DFT results

r2SCAN+rVV10 predicts that GeCl2 adsorbed on the hydroxylated α-Al2O3 (0001) surface (15.3 bridging OH nm⁻²) (not dissociated, surface concentration 0.73E14 cm-2) has a minimum Ge-O distance between adsorbate Ge and surface O of 2.05 angstrom, a shortest H···Cl hydrogen-bond distance (surface O-H donor) of 2.23 angstrom and a largest Ge-Cl bond length change, adsorbed minus free molecule of 0.142 angstrom.